Computed values

| formula | case | functional | remark | electric quadrupole coupling constant C_Q of the O-17 nucleus [MHz] |
|---|---|---|---|---|
| amorphous InGaZnO4 (cooled at 3 K/ps) | O atom (bonded to 1 In and 3 Zn at 1.93 to 2.15 Å), defect-free, quenched sample 5 | r2SCAN with semicore states | such values missed their lab check; a learned potential made the glass | -2.94 |